DFT results

Ru (space group P6₃/mmc), atomic P adsorbate on the (0001)-oriented surface, unreconstructed vicinal (011̄9), alternating A and B steps, mean terrace width 10.5 Å, P at the A step (close-packed, square microfacet), one per 8.1 Å of step, bonded to 2 step-foot, 2 step-edge and 1 terrace Ru; r2SCAN+rVV10 on rescaled PBEsol geometries (remark: not checked against measurements); relative energy ΔE with respect to the most favorable terrace site: -0.77 eV
Rh (space group Fm-3m), adsorbed atomic Cl on the (111) surface, unreconstructed, with the B step (close-packed, with a triangular microfacet), on the vicinal (332) surface with terraces 12.3 Å wide, one Cl per 8.0 Å of step, with Cl at the step, in an fcc hollow, bonded to 2 Rh of the step's edge and 1 Rh of the terrace; r2SCAN+rVV10 on rescaled PBEsol geometries (remark: not checked against measurements; run without spin, though the metal is nearly magnetic); relative energy ΔE with respect to the most favorable terrace site: -0.16 eV
TiN (space group Fm-3m), adsorbed atomic F on the (100) surface, unreconstructed, with the step along [010], on the vicinal (501) surface with terraces 10.5 Å wide, one F per 8.4 Å of step, with F at the step, bonded to 1 Ti of the step's edge and 1 Ti of the step's foot; RPBE on rescaled PBEsol geometries (remark: not checked against measurements); relative energy ΔE with respect to the most favorable terrace site: -0.73 eV
Cu (space group Fm3̄m), atomic B adsorbate on the (100)-oriented surface, ideal unreconstructed (9 1̄ 1) vicinal, 11.4 Å terraces, steps running along [011], B decorating the step at a linear density of 1/7.6 Å⁻¹ and bonded to 2 step-edge, 2 terrace and 1 subsurface Cu atoms; RPBE on rescaled PBEsol geometries (remark: not checked against measurements); relative energy ΔE with respect to the most favorable terrace site: 0.08 eV